Within SCAN+rVV10, a neutral Al vacancy (V_{Al}) in Al2Se5 [C2/m] (42-atom supercell) (remark: doubtful: the moment doesn't fit the electron count, so bands are partly filled on this k-mesh) is found to have a M_tot per cell of 0.743 μ_B and a maximum local spin moment of 0.081 μ_B.
A neutral In-on-Sb antisite defect (In_{Sb}) (site 3 of 3) in ordered In0.75Al0.25As0.25Sb0.75 [P3m1] (32-site supercell, all Δμ = 0 relative to the elemental phases) was studied in DFT-LDA (remark: doubtful: it includes the strain energy of another functional's geometry), where its E_f equals 1.23 eV.
N2Zr3 [C2/m] was studied in r2SCAN+SOC, where its density of states within about 0.4 eV of the Fermi energy equals 0.419 states/eV per atom.
Within r2SCAN+D3(BJ), a two-dimensional (2D) nanosheet of HTe2V [R3m] (3 ML) is found to have an electron band mass of 0.61 m_e.